DFT results

According to r2SCAN+D3(BJ), bromine replacing fluorine in K₃SeO₄F (I4/mcm) (on 1 of 4 sublattice sites) (remark: doubtful: the cell isn't fully relaxed) has a substitution energy of 2.40 eV.